Computed values

amorphous HfO2 on single-layer MoS2, Hf atom (bonded to 5 O at 1.95 to 2.31 Å and 1 S at 2.52 Å; 2.3 Å from the defect's centre; 2.2 Å into the amorphous HfO2 from the interface) at an O vacancy (charge 0; 1.1 Å into the amorphous HfO2 from the interface) in a stack by r2SCAN ΔSCF on HSE06+D3(BJ) geometries (remark: atoms' shifts narrowly missed their lab check; one small model of the interface; includes a wider rearrangement of the stack; atoms move off their sites; the frozen core made Hf's shifts 21% too large in test molecules) → Hf 4f binding energy shift relative to the average inside the defect-free amorphous HfO2 -0.79 eV
orthorhombic Hf0.5Zr0.5O2(100) film on an amorphous SiO2 substrate, Hf atom (bonded to 6 O at 1.94 to 2.59 Å and 1 Si at 2.96 Å; 2.0 Å from the defect's centre; 1.3 Å into the orthorhombic Hf0.5Zr0.5O2 from the interface) at an O vacancy (charge 0; 0.4 Å into the orthorhombic Hf0.5Zr0.5O2 from the interface) in a stack by HSE06 ΔSCF (remark: atoms' shifts narrowly missed their lab check; one small model of the interface; the alloy is an ordered stand-in; the frozen core made Hf's shifts 21% too large in test molecules) → Hf 4f CLS referenced to the mean line inside the orthorhombic Hf0.5Zr0.5O2 without the defect -0.33 eV
amorphous HfO2 on amorphous SiO2, Hf atom (bonded to 5 O at 1.93 to 2.19 Å and 1 H at 2.32 Å; bonded to the added H; 1.4 Å into the amorphous HfO2 from the interface) at an O vacancy with added H (charge +1; at the interface) in a stack by PBEsol ΔSCF on HSE06 geometries (remark: atoms' shifts narrowly missed their lab check; one small model of the interface; the frozen core made Hf's shifts 21% too large in test molecules) → Hf 4f binding energy shift relative to the average inside the defect-free amorphous HfO2 0.22 eV, initial-state part of ΔEB(Hf 4f) w.r.t. the mean EB of interior sites in amorphous HfO2 with the defect absent 0.07 eV, ΔBE(Hf 4f), final-state component, w.r.t. avg. BE inside defect-free a-HfO2 0.15 eV
monoclinic HfO2 (#14), complex formed by the O vacancy and a Sr dopant on a Hf site, charge -2, on the O site with 3 Hf at 2.04 to 2.14 Å, atom: Hf with 6 O at 2.07 to 2.38 Å, 2.0 Å from the defect by HSE06 ΔSCF on r2SCAN geometries (remark: such values missed their lab check, which had only other elements; the frozen core may make Hf's shifts 10 to 20% too large) → Hf 4f core-level shift relative to the perfect crystal -1.15 eV
monoclinic HfO2(010) between Mo(110) electrodes with 5.6 more O per nm², Hf atom (bonded to 6 O at 2.04 to 2.23 Å; 2.1 Å from the defect's centre; 3.2 Å into the monoclinic HfO2(010) from the electrode's outer plane) at an O vacancy (4.4 Å into the monoclinic HfO2(010) from the electrode's outer plane) in a stack by PBEsol ΔSCF on r2SCAN geometries (remark: atoms' shifts narrowly missed their lab check; one small model of the interface; the frozen core made Hf's shifts 21% too large in test molecules) → EB(Hf 4f, with defect) − EB(Hf 4f, same atom without defect) -0.49 eV, initial-state term of ΔEB(Hf 4f) relative to the same atom in the defect-free model -0.26 eV, final-state contribution to the Hf 4f core-level shift relative to the same atom without the defect -0.23 eV
TiN(111)–orthorhombic Hf0.5Zr0.5O2–TiN(111) sandwich structure with its oxygen content raised by 5.6 atoms/nm², Hf atom (bonded to 6 O at 2.05 to 2.40 Å and 1 N at 2.09 Å; 2.1 Å from the defect's centre; 2.8 Å into the orthorhombic Hf0.5Zr0.5O2 from the electrode's outer plane that the polarization points towards) at an O vacancy (1.5 Å outside the electrode's outer plane that the polarization points towards) in a stack by LAK ΔSCF on r2SCAN geometries (remark: atoms' shifts narrowly missed their lab check; one small model of the interface; the oxide has a head-to-head domain wall; includes a wider rearrangement of the stack; atoms move off their sites; without the defect, a final state screened by an electron from the metal, up to 1 eV under the poorly screened one; a final state screened by an electron from the metal, up to 1 eV under the poorly screened one; the frozen core made Hf's shifts 21% too large in test molecules) → EB(Hf 4f, with defect) − EB(Hf 4f, same atom without defect) -0.52 eV
rhombohedral perovskite AlLaO3, complex formed by the O vacancy and a Hf dopant on an Al site, charge +1, atom: Hf with 5 O at 2.01 to 2.03 Å, part of the defect by r2SCAN ΔSCF (remark: such values missed their lab check, which had only other elements; the frozen core may make Hf's shifts 10 to 20% too large) → Hf 4f core-level binding energy shift relative to substitutional Hf on the Al site in charge state +1 -0.11 eV, initial-state contribution to the Hf 4f core-level shift relative to substitutional Hf on the Al site in charge state +1 0.15 eV, core-hole screening contribution to the Hf 4f binding-energy shift with respect to substitutional Hf_Al with charge +1 -0.26 eV
non-crystalline HfO2 layer over a non-crystalline InGaZnO4 underlayer, Hf atom (bonded to 5 O at 1.94 to 2.12 Å; 2.4 Å from the defect's centre; 1.2 Å into the amorphous HfO2 from the interface) at an O vacancy (charge +2; 1.8 Å into the amorphous HfO2 from the interface) in a stack by HSE06 ΔSCF (remark: atoms' shifts narrowly missed their lab check; one small model of the interface; the frozen core made Hf's shifts 21% too large in test molecules) → Hf 4f binding energy shift relative to the average inside the defect-free amorphous HfO2 0.67 eV